Simulation summary

| Crystal | Space group | System | Theory | Remark | Result |
|---|---|---|---|---|---|
| InNiPdY | - | film, in (110) orientation,, around 9 Å in thickness | TASK | - | work function Φ 2.91 eV |
| monoclinic VNi2PO7 | Cm | - | HSE06 | - | calculated largest gap near E_F 3.745 eV; calculated HOMO-LUMO gap 3.745 eV; largest atomic spin magnetic moment 1.762 μB |
| monoclinic ordered Hf3.5Zr0.5C2SO | Pm | - | r2SCAN | - | mean bond length at the Zr site for 3-fold coordination 2.296 angstrom; mean bond length at the Hf site for 3-fold coordination 2.256 angstrom |
| SrCa5Ir2O12 | P1 | - | r2SCAN | - | V/N 14.3 Å³/atom |
| monoclinic Zn3CdMg3O7 | Cm | neutral Zn vacancy (site 3 of 3), simulation box of 28 atoms | r2SCAN | - | total magnetization of the cell 2 μB; largest atomic spin magnetic moment 0.536 μB |
| W3B2 | P4/mbm | - | PET-MAD-S 1.6 (machine-learned potential) | - | V/N 11.5 Å³/atom |
| tetragonal PtTl2Cl5Br | I4mm | neutral H at an interstitial site, simulation box of 36 atoms | HSE06 | - | calculated largest gap near E_F 1.790 eV; calculated HOMO-LUMO gap 1.790 eV; total magnetization of the cell 1 μB; largest atomic spin magnetic moment 0.480 μB |
| monoclinic AlBiTe3 | P21/m | (001) face, film thickness 21.4 Å | r²SCAN+D3(BJ)-ATM | - | calculated VBM–CBM gap 0.24 eV |
| tetragonal AlFeGe | P4/nmm | - | r²SCAN+rVV10 | - | enthalpy of formation -0.08 eV atom⁻¹ |
| trigonal ordered Cs0.5Li2.5Bi | P3m1 | - | r2SCAN | - | V/N 29.0 Å³/atom |
| rhombohedral In3VMg2S8 | R-3m | neutral S vacancy (next to 2 In, 1 Mg and 1 V), relative to the pure elements, supercell of 28 atoms | r2SCAN | doubtful: the reference from which the result counts may be unsound | energy of formation 2.12 eV |
| monoclinic Ti5ZrC6 | C2/m | (010) face, film thickness 4.6 Å | r²SCAN+SOC | doubtful: it includes the strain energy of another functional's geometry | γ_surf 3.94 J m⁻² |